First-principles data

LiAlO2 [Aem2]; SOGGA11-X (remark: doubtful: it includes the strain energy of another functional's geometry); total energy with respect to the I-42d-ordered phase 94.74 meV/atom
orthorhombic ordered Cd$_{0.5}$Zn$_{0.5}$Te [Pmm2]; PET-OMat-S (machine-learned potential); total energy with respect to the I-42d-ordered phase 6.604 meV/atom
triclinic CuAsN$_2$ [P1]; rev-vdW-DF2 (remark: doubtful: it includes the strain energy of another functional's geometry); total energy with respect to the I-42d-ordered phase 135.0 meV/atom
orthorhombic SnZnAs$_2$ [Ama2]; mBEEF (remark: doubtful: it includes the strain energy of another functional's geometry); total energy with respect to the I-42d-ordered phase 22.34 meV/atom
orthorhombic ZnGeP$_2$ [Aem2]; SevenNet-l3i5 (machine-learned potential); total energy with respect to the I-42d-ordered phase 20.94 meV/atom
tetragonal GaLiS$_2$ [P-4m2]; AM05 (remark: doubtful: it includes the strain energy of another functional's geometry); total energy with respect to the I-42d-ordered phase 20.53 meV/atom
BeSiSb2 [Pmm2]; SevenNet-l3i5 (machine-learned potential); total energy with respect to the I-42d-ordered phase 2.731 meV/atom
orthorhombic AlCuTe$_2$ [Pmn2$_1$]; hybrid DFT (HSE06); total energy with respect to the I-42d-ordered phase 71.63 meV/atom